DFT results

monoclinic CsBa2NpI8 (No. 10) was studied in r2SCAN+U, where its onset of opposite-spin states below the top of the valence band equals 0.22 eV and its E_CBM(opposite spin) − E_CBM equals 0.81 eV. Within r²SCAN, orthorhombic Y2BiWO8 (No. 65) is found to have an Y 4d projected DOS at the Fermi level (states/eV per Y atom) of 0.033, a Bi 6s projected DOS at the Fermi level (states/eV per Bi atom) of 0.38, a Bi 6p projected DOS at the Fermi level (states/eV per Bi atom) of 0.020, a W 5d projected DOS at the Fermi level (states/eV per W atom) of 0.20 and an O 2p projected DOS at the Fermi level (states/eV per O atom) of 0.14. stannite Cu2HgGeTe4 (I-42m) was studied in r2SCAN+rVV10, where its per-atom electron population of the occupied Ge(4p) states equals 2.4, its per-atom electron population of the occupied Te(5s) states equals 1.8, its barycentre of the filled part of the Te 5s band referenced to the Fermi energy equals -11.84 eV, its per-atom electron population of the occupied Te(5p) states equals 4.5 and its barycentre of the filled part of the Te 5p band referenced to the Fermi energy equals -3.32 eV. monoclinic RbAgZrSeS2 (No. 11) was studied in r2SCAN+rVV10, where its valence-band separation Ev1 − Ev2 equals 0.58 eV. orthorhombic Ba2CrS3 (No. 62) was studied in r2SCAN+rVV10, where its Pugh's ductility index (B/G) equals 2.16, its longitudinal sound velocity vL equals 4.15 km s⁻¹, its transverse elastic wave velocity vt equals 2.22 km s⁻¹, its vm equals 2.48 km s⁻¹, its Debye temperature equals 247 K and its κph,min equals 0.53 W/m-K. Sr2Rh4BiSb3 (P-4m2) was studied in r²SCAN, where its electronic DOS at the Fermi energy equals 0.58 per eV per atom. rhombohedral CsEu(SeO4)2 (No. 148) was studied in HSE06, where its calculated minimum direct band gap equals 3.36 eV. Within r²SCAN, monoclinic MgPd3Au (No. 15) is found to have an average QTAIM atomic volume of Mg of 5.5 Å^3, an average QTAIM atomic volume of Pd of 17.7 Å^3 and an average QTAIM atomic volume of Au of 19.7 Å^3. MgNiCu (Imma) was studied in r²SCAN, where its formation energy equals -0.13 eV atom⁻¹. YAs3O9 (Cc) was studied in r2SCAN with spin–orbit coupling, where its valence-band spin splitting Δv equals 0.00 meV and its conduction-electron spin splitting equals 0.00 meV. CuCd(SeO3)2 (P21/c) was studied in r2SCAN+U, where its formation energy equals -1.05 eV atom⁻¹. tetragonal Ni2PdGa3 (No. 123) was studied in r²SCAN, where its lightness in the CIE L*a*b* color space equals 72, its CIELAB a* (+ red, − green) equals -5, its b* (CIELAB color) equals 0.00 and its chroma C* equals 5. orthorhombic CsLiThO3 (No. 63) was studied in r²SCAN, where its average electron effective mass equals 1.70 m_0. Within r²SCAN, tetragonal CaMgRh2Ge2 (No. 99) is found to have an average interband ε₂ between 800 and 2500 nm of 23. Within r2SCAN+U, monoclinic UMo5O16 is found to have an incompressibility of 125 GPa. Within r²SCAN, orthorhombic CaPd2P (No. 63) is found to have a formation energy of -0.85 eV atom⁻¹. Within r²SCAN, C15 ZrIr2 is found to have a Zr 4d projected DOS at the Fermi level (states/eV per Zr atom) of 0.89 and an Ir 5d projected DOS at the Fermi level (states/eV per Ir atom) of 0.70. tetragonal Sr2Au5Ga2 (No. 123) was studied in r²SCAN, where its avg. Bader charge (Sr) equals 1.45 e, its avg. Bader charge (Au) equals -0.72 e and its avg. Bader charge (Ga) equals 0.36 e. tetragonal Fe4Pd5Pt4 (No. 87) was studied in r²SCAN, where its electric field gradient Vzz at Fe equals -1.87 ×10²¹ V/m² and its EFG asymmetry parameter η at the Fe site equals 0.74. Within r²SCAN, trigonal PuFeZn2H8 (No. 164) is found to have an unsigned on-site spin magnetic moment (Pu, w/ SOC) of 4.57 μB, an unsigned on-site spin magnetic moment (Fe, w/ SOC) of 0.37 μB and a net spin moment μS from a spin-orbit calculation of 5.83 μB per formula unit. cubic YTaFe4 (No. 216) was studied in r²SCAN, where its relative change in magnetic moment per unit volumetric strain, (dM/M)/(dV/V) equals 1.11 and its bulk modulus (K) equals 130 GPa. tetragonal Rb2IrBr2F4 (No. 139) was studied in r²SCAN, where its effective density of states for holes at T = 300 K equals 1.5e+20 per cm³, its energy offset ΔE to the next same-spin valence band equals 0.00 eV and its energy distance to the opposite-spin VBM equals 0.20 eV. rhombohedral Sr2Mg12Ag5 (No. 166) was studied in r²SCAN, where its Sr 4d projected DOS at the Fermi level (states/eV per Sr atom) equals 1.03 and its Ag 4d projected DOS at the Fermi level (states/eV per Ag atom) equals 0.026. ZrGeF6 (P2/c) was studied in r2SCAN+rVV10, where its C46 equals -4.3 GPa. Within HSE06, orthorhombic C3H7NNiO7 (No. 19) is found to have a calculated minimum direct band gap of 5.89 eV. Within r2SCAN+rVV10, monoclinic K2H4TeO6 (No. 15) is found to have a hole mass along an axis tilted 7° from [10−1] of 40 m_0. Within r2SCAN+rVV10 shifted to the HSE06 gap, Rb2EuI4 (Pbam) is found to have a n∞ of 1.72, an optical dielectric constant of 2.97, a n at 589 nm of 1.76, a long-wavelength Δn of 0.012, a birefringence (λ = 589 nm) of 0.017 and a V-number of 30. Ca2MnIr3 (R-3m) was studied in r²SCAN, where its incompressibility equals 137 GPa. orthorhombic Sr3In9Ge2 (No. 71) was studied in r²SCAN, where its hyperbolic spectral bandwidth Δ(ħω) equals 0.00 eV and its average interband ε₂ between 800 and 2500 nm equals 54. Within r²SCAN, tetragonal Ba2Zn4GaAl3 (No. 115) is found to have an imaginary part of the interband dielectric function at 0.5 eV of 35, an imaginary part of the interband dielectric function at 0.75 eV of 24, an imaginary part of the interband dielectric function at 1 eV of 22, an imaginary part of the interband dielectric function at 1.25 eV of 21, an imaginary part of the interband dielectric function at 1.5 eV of 19 and an imaginary part of the interband dielectric function at 2 eV of 18. monoclinic RbCoMoCl6 (No. 5) was studied in r2SCAN+U+rVV10 shifted to the HSE06 gap, where its index of refraction along c at a wavelength of 589 nm equals 1.79, its index of refraction along a at a wavelength of 589 nm equals 1.83 and its n (E ∥ b, λ = 589 nm) equals 1.83. Rb3LiSe2 (Ibam) was studied in r2SCAN+rVV10, where its shortest Li–Se bond length equals 2.73 Å and its shortest Rb–Se bond length equals 3.33 Å.